First-principles data

When In8P3Sb5 (P3m1, trigonal) is calculated with PBEsol, the ΔHf is -0.1 eV per atom. When N2O (Pnma) (at 6 GPa) is calculated with rev-vdW-DF2 (remark: doubtful), the hole effective mass (harmonic mean over directions) is 2.762 m_e. We ran LDA on MgZrIrAl (F-43m, cubic) and found that its hole effective mass (harmonic mean over directions) is 0.613 m_e, its G_Hill is 69.76 GPa, its Young's modulus E in the Hill approximation is 182.7 GPa, its single-crystal elastic constant C11 is 205.5 GPa and its single-crystal elastic constant C12 is 136.6 GPa. We ran r2SCAN on Au2Nb2SeS5 (Cm, monoclinic) and found that its ρ_calc is 7.161 g/cm^3, its mean nearest-neighbour distance is 2.473 Å, its lattice parameter a is 14.33 Å, its lattice parameter b is 3.423 Å, its c-axis length is 7.743 Å and its angle between the a and c axes of the conventional cell is 90.37 degrees. We ran r2SCAN on YInIr2O7 (Imma) and found that its ΔHf is -1.8 eV per atom. When W2MoS5Te (P3m1) is calculated with rVV10, the ΔHf is -0.7 eV per atom. We ran LDA on Sc2TiN3 (Cmmm, orthorhombic) and found that its D(E) averaged from about 0.4 eV below to about 0.4 eV above EF is 0.222 states/eV per atom. We ran r2SCAN on Sc4RhCu2In (R-3m, rhombohedral) and found that its V/N is 18 A^3/atom. We ran PBEsol on Pd8Ge (I4/mmm) and found that its single-crystal elastic constant C33 is 227.2 GPa, its single-crystal elastic constant C44 is 70.14 GPa, its VRH Poisson's ratio is 0.400, its speed of sound (longitudinal, polycrystalline) is 4.667 km s⁻¹, its polycrystalline transverse sound velocity is 1.909 km s⁻¹ and its θD^el is 264.0 K. When InGa3N3Sb (P3m1) is calculated with PBEsol, the D(E) averaged from about 0.2 eV below to about 0.2 eV above EF is 0.179 states/eV per atom. When CaPt3Si2 (P6/mmm) is calculated with PBEsol (remark: without LO-TO splitting), the highest optical phonon frequency at Γ is 400 cm^-1. When K2Hf2O5 (C2/m, monoclinic) is calculated with SCAN+rVV10, the average electron effective mass is 0.50 m_e. We ran r2SCAN+D3(BJ) on BiTe (Fm-3m, cubic) ((001) biaxial strain, ε = +1.5%) and found that its D(E) averaged from about 0.2 eV below to about 0.2 eV above EF is 0.777 states/eV per atom, its ⟨vF⟩ is 11.77 10⁵ m/s, its energy relative to the unstrained structure is 6.383 meV atom⁻¹ and its average in-plane stress (σxx + σyy)/2 (tensile > 0) is 1.824 GPa. When Bi2CN2O2 (P-3m1, trigonal) is calculated with PBEsol, the average electron effective mass is 0.67 m_e. We ran HSE06 on Na2ScBiSe2S2 (P2/m, monoclinic) and found that its calculated Eg^dir is 2.704 eV and its median energy of optical excitations is 5.290 eV. We ran N12 on Nb2WReSe8 (Pmm2, orthorhombic) and found that its D(E) averaged from about 0.4 eV below to about 0.4 eV above EF is 0.504 states/eV per atom and its maximum local spin moment is 0.000 Bohr magnetons.